Computed values

We ran PBE+D3(BJ) on the (001) surface of KSbO₂ (No. 15) (film thickness 11.5 Å) (remark: doubtful: it includes the strain energy of another functional's geometry) and found that its surface energy is 0.5 J/m^2. When the (110) surface of ZrTiO₄ (No. 26) (film thickness 3.6 Å) is calculated with GGA-PBE (remark: doubtful: it includes the strain energy of another functional's geometry), the surface energy is 0.4 J/m^2. When the (100) surface of α-PbO2-type GeO₂ (No. 60) (film thickness 4.3 Å) is calculated with LDA (remark: doubtful: it includes the strain energy of another functional's geometry), the surface energy is 1.6 J/m^2. We ran GGA-PBE on the (010) surface of Nb2O5 (Pmmn) (19.5 Å film) and found that its surface energy is 0.6 J/m^2. We ran GGA-PBEsol on the (110) surface of MgCd₂ZnS₂O₂ (No. 38) (film thickness 8.7 Å) (remark: doubtful: it includes the strain energy of another functional's geometry) and found that its surface energy is 0.7 J/m^2. We ran GGA-PBEsol on the (010) surface of Ca₂SnO₄ (No. 55) (film thickness 9.7 Å) and found that its surface energy is 1.3 J/m^2. When the (100) surface of PdNiSi₂ (No. 4) (film thickness 13.4 Å) is calculated with GGA-PBEsol, the surface energy is 1.1 J/m^2. We ran PET-OMat-S (machine-learned potential) on the (112̄0) surface of ScGaN₂ (No. 156) (film thickness 6.7 Å) and found that its surface energy is 1.3 J/m^2. When the (11-20) surface of Pb2SSe (R-3m) (6.4 Å film) is calculated with PBE+rVV10L (remark: doubtful: it includes the strain energy of another functional's geometry), the surface energy is 0.7 J/m^2. When the (010) surface of Mg₂CdZn₂Te₅ (No. 44) (film thickness 8.9 Å) is calculated with CHGNet 0.3.0 (machine-learned potential), the surface energy is 0.1 J/m^2. When the (100) surface of MnFeGe₄ (No. 97) (film thickness 8.8 Å) is calculated with GGA-PBEsol, the surface energy is 1.7 J/m^2. We ran vdW-DF-cx on the (010) surface of Co2AgCu (Cm) (7.7 Å film) (remark: doubtful: it includes the strain energy of another functional's geometry) and found that its surface energy is 2.2 J/m^2. We ran GGA-PBE on the (112̄0) surface of MgPbSSe (No. 160) (film thickness 4.0 Å) and found that its surface energy is 0.2 J/m^2. When the (001) surface of CdHfO₃ (No. 12) (film thickness 7.1 Å) is calculated with r²SCAN (remark: doubtful: it includes the strain energy of another functional's geometry), the surface energy is 1.0 J/m^2. When the (010) surface of CaZn3Se4 (Amm2) (10.1 Å film) is calculated with GGA-PBE, the surface energy is 0.9 J/m^2. When the (112̄0) surface of Pb₂SnS₂Te (No. 156) (film thickness 6.5 Å) is calculated with GGA-PBEsol (remark: doubtful: it includes the strain energy of another functional's geometry), the surface energy is 0.5 J/m^2. We ran PW91 on the (010) surface of In₃PAsSb (No. 44) (film thickness 6.5 Å) (remark: doubtful: it includes the strain energy of another functional's geometry) and found that its surface energy is 0.5 J/m^2. When the (010) surface of lautite (CuAsS) (film thickness 5.7 Å) is calculated with LDA (remark: doubtful: it includes the strain energy of another functional's geometry), the surface energy is 0.5 J/m^2. When the (112̄0) surface of In₂Ga₂AlP₅ (No. 160) (film thickness 4.0 Å) is calculated with GGA-PBE, the surface energy is 0.5 J/m^2. We ran GGA-PBE on the (010) surface of PtPdGe₂ (No. 31) (film thickness 11.4 Å) (remark: doubtful: it includes the strain energy of another functional's geometry) and found that its surface energy is 1.3 J/m^2. We ran GGA-PBEsol on the (010) surface of Ge₂STe (No. 8) (film thickness 8.0 Å) and found that its surface energy is 0.3 J/m^2. We ran SevenNet-l3i5 (machine-learned potential) on the (001) surface of Ti2GeSi3 (P2/c) (4.3 Å film) and found that its surface energy is 1.5 J/m^2. We ran PET-MAD-S 1.6 (machine-learned potential) on the (112̄0) surface of InGaNAs (No. 156) (film thickness 7.5 Å) and found that its surface energy is 0.6 J/m^2. We ran LDA on the (010) surface of Si₂CGe (No. 8) (film thickness 5.1 Å) (remark: doubtful: it includes the strain energy of another functional's geometry) and found that its surface energy is 1.5 J/m^2.